Simulation summary

Pd5Pt4 in I4/mmm was studied in r2SCAN, where its electronic density of states N(E_F) with SO coupling equals 1.34 per eV per atom.
C6H8Br2O2S in P-1 was studied in r²SCAN+rVV10 shifted to the HSE06 gap, where its refractive index n at 22° from [010] (λ = 589 nm) equals 1.69, its RI at 589 nm (41° from the c axis) equals 1.75 and its n (λ = 589 nm, E at 25° to a) equals 1.94.
Within r2SCAN, orthorhombic intermetallic La2Ag4Al5 in Fmmm, #69 is found to have an E_f of -0.34 eV atom⁻¹.
Within r2SCAN, La5Pt5Au2 in C2/m is found to have a L* value of 71, a CIELAB a* (+ red, − green) of 2, a CIELAB yellow-blue coordinate b* of -1 and a C* value in CIELAB color space of 2.
monoclinic intermetallic TiCuZn11 in C2/m, #12 was studied in r2SCAN, where its Ti 3d PDOS per atom integrated over occupied states equals 3.3, its normalized first moment of the occupied Ti 3d projected density of states about E_F equals -1.16 eV, its Cu 3d PDOS per atom integrated over occupied states equals 9.8, its normalized first moment of the occupied Cu 3d projected density of states about E_F equals -3.65 eV, its Zn 3d PDOS per atom integrated over occupied states equals 10 and its normalized first moment of the occupied Zn 3d projected density of states about E_F equals -7.85 eV.
Within r2SCAN, orthorhombic intermetallic LaAu3Al3 in Pmmn, #59 is found to have an Al 3p PDOS per atom integrated over occupied states of 2.3 and a normalized first moment of the occupied Al 3p projected density of states about E_F of -3.64 eV.
Within r2SCAN, Hf4Cu2Zn5 in P2/m is found to have a plasma frequency ω_p of 3.25 eV, a √⟨v_F²⟩ of 3.26 ×10⁵ m/s, a ρ_0 × λ of 16.6 ×10⁻¹⁶ Ω m², a lowest Drude plasma frequency of 2.37 eV, a Drude plasma energy (maximum over directions) of 4.21 eV and a product of bulk resistivity and mean free path (ρ_0λ) along the optimal axis of 10.7 ×10⁻¹⁶ Ω m².
Within r2SCAN, triclinic PbSi7P10 in P1, #1 is found to have an atomic volume of 20.6 Å^3/atom.